SiS2 (silicon disulfide) (Pa-3) was studied in rVV10, where its energy relative to the P6322 structure equals 209.9 meV/atom.